DFT results

We ran rev-vdW-DF2 on r²SCAN+rVV10 geometries on one Ne atom in amorphous Ga2O3 (at one cell's bottleneck, in a ring of 6 Ga and 6 O atoms, centred 0.73 Å from the nearest atom of the undisturbed glass, closest contact Ne to Ga 2.31 Å) (remark: not checked against measurements; a learned potential made the glass; bonds of the glass change; the barrier is only a lower bound for its path; one of the path's saddles is unconfirmed, so the barrier may be too low; a lower path may be missing) and found that its activation energy for permeation, from the gas phase to the top of the easiest path through the glass is 3.07 eV and its diffusion barrier (highest point on the lowest-barrier path through the glass, relative to the lowest-energy site) is 2.75 eV.
When the Ta-Si pair (TaHf–SiHf) in monoclinic HfO2 (space group P21/c) (ground-state configuration in each charge state) is calculated with HSE (remark: not checked against measurements), the relaxation volume in charge state 0 is -0.9 Å3.